Calculations on hexagonal BaCdOS [P6_3mc, hexagonal] with G0W0 from r2SCAN (with r2SCAN's spin-orbit coupling added) yield a computed min. direct gap (G0W0, incl. SOC) of 3.42 eV and a computed energy of the minimum direct gap above E_g in G₀W₀ with SO coupling of 0.00 eV.

Calculations on rhombohedral AgSiAs [R3m, rhombohedral] with G0W0 from r2SCAN (with r2SCAN's spin-orbit coupling added) yield a computed min. direct gap (G0W0, incl. SOC) of 1.92 eV and a computed energy of the minimum direct gap above E_g in G₀W₀ with SO coupling of 0.64 eV.

With G0W0 from r2SCAN (with r2SCAN's spin-orbit coupling added), we obtain for rhombohedral Hg2HfF6 [R3m, rhombohedral] a computed min. direct gap (G0W0, incl. SOC) of 4.61 eV and a computed energy of the minimum direct gap above E_g in G₀W₀ with SO coupling of 0.22 eV.

With G0W0 from r2SCAN (with r2SCAN's spin-orbit coupling added), we obtain for hexagonal Na5MgSnSb [P-6m2, hexagonal] a computed min. direct gap (G0W0, incl. SOC) of 0.65 eV and a computed energy of the minimum direct gap above E_g in G₀W₀ with SO coupling of 0.00 eV.